Computed values

Task: estimate the HSE06 (partly with r2SCAN force constants) + T-matrix and Boltzmann transport result for a Rh-for-C substitution in 4H-SiC (4H structure, rhodium relaxes away from the quasi-cubic carbon site, net charge -1, 1 × 10^20 defects/cm^3, ignoring scattering by free carriers) (remark: the same calculation in r2SCAN missed its lab check on dopants that give free carriers; the defect's scattering is probably a little low; from a small supercell, whose images affect the defect strongly).
Answer: lattice thermal conductivity perpendicular to the c axis at room temperature 153 W/m-K and lattice thermal conductivity along the c axis at room temperature 137 W/m-K

Task: estimate the r2SCAN + T-matrix and Boltzmann transport result for a B-for-Zn substitution in GaInZnO<sub>4</sub> [R3m, No. 160] (ordered host, 1×10²⁰ defects per cm³ in charge state +1, excluding free-carrier scattering) (remark: this method missed its lab check on dopants that give free carriers; the defect's scattering is probably a little low; the real, disordered material conducts heat much less well).
Answer: lattice thermal conductivity along the c axis at room temperature 14.5 W/m-K

Task: estimate the HSE06 (partly with r2SCAN force constants) + T-matrix and Boltzmann transport result for Mn on In's site in bixbyite In2O3 [Ia-3] (C2-symmetric In site, charge +1, 3 unpaired electrons, no free-carrier scattering, 1e20 defects/cm³) (remark: the same calculation in r2SCAN missed its lab check on dopants that give free carriers; leaves out scattering by the defect's spin or reorientation).
Answer: LTC at room temperature with the defect modelled solely by its mass difference ΔM 12.5 W/m-K

Q: What does HSE06 (partly with r2SCAN force constants) + T-matrix and Boltzmann transport give for a Ti-for-In substitution in InN (charge state +1, free-carrier scattering neglected, directionally averaged) (remark: the same calculation in r2SCAN missed its lab check on dopants that give free carriers; the defect's scattering is probably a little low; from a small supercell, whose images affect the defect strongly)?
A: The k<sub>L</sub> (300 K, defect conc. 1e17 cm⁻³) is 132 W/m-K, the κ<sub>lat</sub>(300 K) at a defect concentration of 1×10¹⁸ cm⁻³ is 130 W/m-K, the lattice thermal conductivity κ<sub>l</sub> (300 K, 1e19 defects/cm³) is 114 W/m-K, the lattice thermal conductivity κ<sub>L</sub> (300 K, 1e20 defects/cm³) is 74.9 W/m-K and the κ<sub>L</sub> at room temperature with 1 × 10²¹ defects/cm³ is 32.8 W/m-K.

Q: What does PBEsol (partly with r2SCAN force constants) + T-matrix and Boltzmann transport give for a B-for-Zn substitution in ZnTe (q = +1, defect density 1×10²⁰ cm⁻³, without phonon-carrier scattering) (remark: the same calculation in r2SCAN missed its lab check on dopants that give free carriers)?
A: The LTC at room temperature with the defect modelled solely by its mass difference ΔM is 19.8 W/m-K.

Task: estimate the r2SCAN + T-matrix and Boltzmann transport result for a Li-for-Ga substitution in GaN (neutral charge state, spin moment 2 μ<sub>B</sub>, defect density 1×10²⁰ cm⁻³, orientationally averaged) (remark: this method missed its lab check; leaves out scattering by the defect's spin or reorientation; the change in the bonds probably reaches beyond the atoms calculated; sensitive to a small gap between the defect's levels).
Answer: κ<sub>lat</sub> at room temperature with boundary scattering (L = 20 nm) 15.0 W/m-K, κ<sub>lat</sub> at room temperature with boundary scattering (L = 100 nm) 29.2 W/m-K and κ<sub>lat</sub> at room temperature with boundary scattering (L = 1000 nm) 50.8 W/m-K

Q: What does HSE06 (partly with r2SCAN force constants) + T-matrix and Boltzmann transport give for interstitial Fe in zincblende BN (charge state -1, 1 unpaired electron, free-carrier scattering neglected) (remark: the same calculation in r2SCAN missed its lab check on dopants that give free carriers; the defect's scattering is probably a little low; leaves out scattering by the defect's spin or reorientation; may not be converged in the phonon mesh; from a small supercell, whose images affect the defect strongly)?
A: The k<sub>L</sub> (300 K, defect conc. 1e17 cm⁻³) is 898 W/m-K, the κ<sub>lat</sub>(300 K) at a defect concentration of 1×10¹⁸ cm⁻³ is 852 W/m-K, the lattice thermal conductivity κ<sub>l</sub> (300 K, 1e19 defects/cm³) is 622 W/m-K and the lattice thermal conductivity κ<sub>L</sub> (300 K, 1e20 defects/cm³) is 243 W/m-K.

Task: estimate the r2SCAN + T-matrix and Boltzmann transport result for a Mo-for-Zn substitution in ZnO (orientation-averaged, 1E20 defects/cm3, defect charge +3 e, 1 unpaired e⁻, free-carrier scattering not included) (remark: this method missed its lab check on dopants that give free carriers; the defect's scattering is probably a little low; leaves out scattering by the defect's spin or reorientation).
Answer: κ<sub>lat</sub> at room temperature with boundary scattering (L = 20 nm) 7.65 W/m-K, κ<sub>lat</sub> at room temperature with boundary scattering (L = 100 nm) 12.0 W/m-K and κ<sub>lat</sub> at room temperature with boundary scattering (L = 1000 nm) 16.9 W/m-K

Task: estimate the HSE06 (partly with r2SCAN force constants) + T-matrix and Boltzmann transport result for Ba on Ga's site in beta-Ga2O3 [C2/m] (tetrahedral Ga site, charge -1, no free-carrier scattering, 1e20 defects/cm³, averaged over directions) (remark: the same calculation in r2SCAN missed its lab check on dopants that give free carriers; the defect's scattering is probably a little low).
Answer: lattice thermal conductivity at room temperature with defect scattering from force-constant changes only 10.2 W/m-K

Task: estimate the HSE06 (partly with r2SCAN force constants) + T-matrix and Boltzmann transport result for interstitial Mg in monoclinic HfO<sub>2</sub> (charge state +2, free-carrier scattering neglected, defect concentration 1 × 10²⁰ cm⁻³, directionally averaged) (remark: the same calculation in r2SCAN missed its lab check on dopants that give free carriers; the defect's scattering is probably a little low; the host's anharmonic force constants fit less well than usual).
Answer: κ<sub>lat</sub> at room temperature with boundary scattering (L = 20 nm) 4.59 W/m-K, κ<sub>lat</sub> at room temperature with boundary scattering (L = 100 nm) 6.85 W/m-K and κ<sub>lat</sub> at room temperature with boundary scattering (L = 1000 nm) 9.50 W/m-K